Computed values

wz-GaN:Zn,Zr with 8.33% Zn and 8.33% Zr as percentages of all cation sites, (0001) film, biaxial strain ε = +2%, one quasi-random cation arrangement in a Ga<sub>40</sub>Zn<sub>4</sub>Zr<sub>4</sub>N<sub>48</sub> cell | r2SCAN+rVV10 | mean Born effective charge of gallium at right angles to the c axis: 2.70 e | average Born effective charge of Ga, ∥ c: 2.82 e | mean Born effective charge of zinc at right angles to the c axis: 1.98 e | average Born effective charge of Zn, ∥ c: 2.13 e | mean Born effective charge of zirconium at right angles to the c axis: 3.78 e | average Born effective charge of Zr, ∥ c: 4.56 e